Calculated properties

rev-vdW-DF2//r2SCAN+rVV10 predicts that the reaction O-Si(SiCl3)Cl2* + H2O → O-SiCl2(OH)* + SiHCl3 (co-reactant's ligand exchange; following O-H* + Si2Cl6 → O-Si(SiCl3)Cl2* + HCl; the grafted Si is bonded to one O of the surface; SiCl3 = trichlorosilyl) on α-cristobalite SiO2(101) with 4.9 single silanols per nm² (1.63 nm² cell) (remark: r2SCAN+rVV10 missed its lab check on barriers; a higher saddle may lie on the way; other bonds change too) has an activation energy from the adsorbed state of 1.69 eV, an E_TS relative to the separated reactants of 1.05 eV and a reverse barrier from the adsorbed products of 2.24 eV. LAK on r2SCAN geometries predicts that a Ga atom (bonded to 4 O; 2.57 Å from the defect) at interstitial H (charge -1; as a hydroxyl; nearest metals Ga at 2.4 Å, Ga at 2.6 Å, Zn at 2.7 Å, Ga at 2.8 Å and Ga at 2.8 Å) in amorphous gallium-zinc oxide (1:1 Ga:Zn) (remark: such values missed their lab check; a learned potential made the glass; metals trap two of the electrons) has a quadrupole interaction constant C_Q of the ⁷¹Ga nucleus of 21.0 MHz. r2SCAN gives an In atom (bonded to 7 O; to 6 O without the defect; 3.84 Å from the defect) at an O vacancy (charge +2; the missing O was bonded to 3 In and 1 Ga; nearest metals In at 2.0 Å, In at 2.1 Å, Ga at 2.3 Å, In at 2.5 Å and Ga at 3.3 Å) in amorphous indium-gallium oxide (1:1 In:Ga) (remark: not checked against measurements; a learned potential made the glass; without the cell's charged background, about 0.2 eV higher per unit of positive charge; with the core hole its sign may differ) an initial-state In 1s core-level shift (CLS) from the mean In binding energy in the defect-free film of -0.09 eV and a ΔE_B(In 1s, initial state) with respect to the same site in the defect-free cell of 0.09 eV. optB88-vdW//rev-vdW-DF2 gives *AlClF2 → *AlF2 + *Cl on Ni2Al3(10-11) (Al-terminated) (remark: this method puts whole depositions too far uphill) a reaction energy E_rxn, non-interacting separate adsorbates of 0.22 eV. PBEsol at r2SCAN's lattice predicts that a vacancy of Si next to interstitial F in 4H-SiC (P63mc) (4H polytype, charge -2, Cs symmetry) has a bond length r(F–C) in the defect centre of 1.422 Å. DD-PBE0 predicts that interstitial hydrogen in amorphous indium silicon zinc oxide (In:Si:Zn = 3:1:2) (model 4 (145 atoms/cell)) (remark: a learned potential made the glass; not checked against measurements) has a +1/-1 charge-state transition level measured downward from the CBM (each charge at its preferred site, non-hydride configurations excluded at -1) of -0.26 eV and an E_c − E(+1/-1), lowest-energy site for each charge state of -0.06 eV. rev-vdW-DF2//r2SCAN+rVV10 gives the reaction Cu(acac)2 → Cu(acac)* + acac* (dissociative adsorption) on bare Co(0001) surface (periodic surface cell, 0.84 nm²) (remark: not checked against measurements) a reaction energy from separated reactants to product of -2.73 eV and an E_rxn at the most stable site found (product vs. separated reactants) of -2.86 eV. G0W0@ωB97X-D3(BJ)//ωB97X-D3(BJ) predicts that gaseous B(SiH3)2 (name: bis(silyl)boron) (remark: not checked against measurements) has an E_B of occupied level 7 (numbered from the HOMO, degenerate levels grouped) of 14.6 eV, an E_B of occupied level 8 (numbered from the HOMO, degenerate levels grouped) of 18.1 eV, an E_B of occupied level 9 (numbered from the HOMO, degenerate levels grouped) of 18.6 eV and an E_B of occupied level 10 (numbered from the HOMO, degenerate levels grouped) of 18.9 eV. RPBE on r2SCAN geometries gives V on Mo's site in MoSi2 (I4/mmm) (remark: not checked against measurements; may not be converged with the cell's size) a dissolution energy of V with elemental bulk V and Mo as reference states of 0.15 eV. TASK on r2SCAN+rVV10 geometries gives a shorted Hf0.5Zr0.5O2-based FeCAP (Pca21 phase, (111) orientation) with Ir(111) electrodes (6 cation planes thick, ordered alloy, fcc Ir strained to fit the film, abrupt single-domain model, polarization counted from cubic fluorite, with 1/2 O removed and 1/2 N added for each outermost cation at its top interface) (remark: not checked against measurements; such voltages were far off in lab checks, mostly with the wrong sign) a built-in bias V_bi (TE minus BE electron barrier, D = 0) of -0.38 V. RPBE predicts that Fe at the Σ3 symmetric tilt boundary with (111) boundary plane and [1-10] tilt axis in fcc Cu (solute coverage of one atom per 0.66 nm²) (remark: the same calculation in r2SCAN missed its lab check) has a minimum segregation energy over all sites, relative to a substitutional site in bulk Cu (negative if bound) of 0.00 eV. RPBE//rev-vdW-DF2 predicts that the reaction Al(C2H5)3* → Al(C2H5)2* + C2H5* on Al-terminated γ-TiAl(110) precovered with 2.9 CH3CH(CH3)O per nm² (cell cross-section 1.37 nm^2) (remark: the saddle has no imaginary mode on a rigid slab; any barrier to entering the layer is left out) has a saddle-point energy with respect to the gaseous reactant of 1.40 eV.